{"compound": "MnPdTe4", "system": "(010) film, about 8 Å thick ({11-20} on the underlying hexagonal axes), with Cd for the outermost Mn", "method": "DFT (PBEsol)", "average nearest-neighbor distance ⟨dNN⟩ [angstrom]": 2.639, "thickness between the outermost atoms [angstrom]": 6.309, "substituent–host nearest-neighbor distance in the film [angstrom]": 2.762}
{"compound": "Mg2Sc2Zr", "space_group": "#139", "system": "(001) surface, 11.0 Å film", "method": "r2SCAN meta-GGA", "average nearest-neighbor distance ⟨dNN⟩ [angstrom]": 3.186, "separation of the film's two opposite outermost atomic planes [angstrom]": 8.792, "minimum interatomic distance [angstrom]": 3.184}
{"compound": "LaZnRhGe2", "space_group": "#119", "system": "(100) surface, 6.2 Å film", "method": "r2SCAN meta-GGA", "average nearest-neighbor distance ⟨dNN⟩ [angstrom]": 2.587, "separation of the film's two opposite outermost atomic planes [angstrom]": 4.750, "minimum interatomic distance [angstrom]": 2.415}
{"compound": "TiBi2", "space_group": "#70", "system": "(010) surface, 7.6 Å film", "method": "r2SCAN meta-GGA", "average nearest-neighbor distance ⟨dNN⟩ [angstrom]": 2.893, "separation of the film's two opposite outermost atomic planes [angstrom]": 6.827, "minimum interatomic distance [angstrom]": 2.816}
{"compound": "Pd4Au5", "space_group": "#71", "system": "(001) surface, 11.9 Å film", "method": "r2SCAN meta-GGA", "average nearest-neighbor distance ⟨dNN⟩ [angstrom]": 2.806, "separation of the film's two opposite outermost atomic planes [angstrom]": 10.11, "minimum interatomic distance [angstrom]": 2.793}
{"compound": "dibarium nitride (Ba2N)", "space_group": "#166", "system": "(11-20) surface, 9.9 Å film", "method": "DFT (PBEsol)", "average nearest-neighbor distance ⟨dNN⟩ [angstrom]": 2.531, "separation of the film's two opposite outermost atomic planes [angstrom]": 8.243, "minimum interatomic distance [angstrom]": 2.465}
{"compound": "SrTaIr", "space_group": "#129", "system": "(100) surface, 6.8 Å film", "method": "r2SCAN meta-GGA", "average nearest-neighbor distance ⟨dNN⟩ [angstrom]": 2.810, "separation of the film's two opposite outermost atomic planes [angstrom]": 4.821, "minimum interatomic distance [angstrom]": 2.442}
{"compound": "La2Rh2Bi", "system": "(100)-oriented film, about 8 Å thick (on the ordered crystal's own axes), with Pr for the outermost La", "method": "DFT (PBEsol)", "average nearest-neighbor distance ⟨dNN⟩ [angstrom]": 2.666, "thickness between the outermost atoms [angstrom]": 6.182, "substituent–host nearest-neighbor distance in the film [angstrom]": 2.579}